DFT results

alpha-quartz silica (space group P3_221), defect pair of a Mg-on-Si substitution and an O vacancy, overall spin moment 0 μB when the defect charge is 0, 1 μB when it is -1, metastable arrangement when it is 0 / HISS (remark: it has rearranged away from the named sites; such values missed their lab check) / vertical emission energy for radiative capture of an electron by the defect in charge state 0 0.92 eV / Franck-Condon photoionization energy for electron release from charge -1 6.62 eV / vertical photoluminescence energy for hole capture at charge -1 2.36 eV / vertical valence-band-to-defect transition energy, initial charge 0 8.06 eV
HZO (HfZrO4) (space group Pc), Au-on-Hf substitution, spin magnetic moments of 0 and 1 μB in charge states -1 and -2, respectively / HISS (remark: such values missed their lab check) / vertical emission energy for radiative capture of an electron by the defect in charge state -1 1.48 eV / Franck-Condon photoionization energy for electron release from charge -2 4.42 eV
diamond cubic silicon, defect pair of a substitutional Pt impurity and F at an interstitial site, overall spin moment 1 μB when the defect charge is 0, 0 μB when it is -1, metastable arrangement when it is 0 / HISS (remark: such values missed their lab check) / vertical emission energy for radiative capture of an electron by the defect in charge state 0 0.60 eV / Franck-Condon photoionization energy for electron release from charge -1 0.91 eV / vertical photoluminescence energy for hole capture at charge -1 0.51 eV / vertical valence-band-to-defect transition energy, initial charge 0 0.82 eV
hexagonal germania, S-on-O substitution, spin magnetic moments of 1 and 0 μB in charge states +1 and 0, respectively / HSE (remark: the same atoms are lower as another defect; such energies were too low in their lab check) / vertical emission energy for radiative capture of an electron by the defect in charge state +1 2.99 eV / Franck-Condon photoionization energy for electron release from charge 0 4.94 eV / vertical photoluminescence energy for hole capture at charge 0 0.64 eV / vertical valence-band-to-defect transition energy, initial charge +1 2.59 eV
bixbyite indium(III) oxide, Mn-on-In substitution, In site with 6 O ligands, mean bond length 2.18 Å, net spin moment 3 μB when the charge is +1 and 4 μB when it is 0, metastable geometry at charge 0 / DD-r2SCAN (remark: the host also self-traps holes; such values missed their lab check) / vertical photoluminescence energy for hole capture at charge 0 0.95 eV
monoclinic gallium(III) oxide, defect pair of a Ca-on-Ga substitution and an O vacancy, Ga site with 4 O neighbours at a mean 1.84 Å and O site with 3 Ga neighbours at a mean 1.91 Å, magnetic moment 2 μ_B at q = +3 and 1 μ_B at q = +2 / HISS (remark: such values missed their lab check) / vertical emission energy for radiative capture of an electron by the defect in charge state +3 2.89 eV
monoclinic hafnia, defect pair of a W-on-Hf substitution and an O vacancy, O site with 4 Hf ligands, mean bond length 2.20 Å, net spin moment 2 μB when the charge is +2 and 1 μB when it is +1, metastable geometry at charge +2 / DD-r2SCAN (remark: such values missed their lab check) / vertical emission energy for radiative capture of an electron by the defect in charge state +2 1.87 eV / Franck-Condon photoionization energy for electron release from charge +1 4.09 eV
carbon (C) (space group Fd-3m), substitutional Au impurity, spin magnetic moments of 3 and 2 μB in charge states 0 and -1, respectively / DD-r2SCAN (remark: such values missed their lab check) / vertical emission energy for radiative capture of an electron by the defect in charge state 0 1.76 eV / Franck-Condon photoionization energy for electron release from charge -1 2.12 eV / vertical photoluminescence energy for hole capture at charge -1 3.46 eV / vertical valence-band-to-defect transition energy, initial charge 0 3.82 eV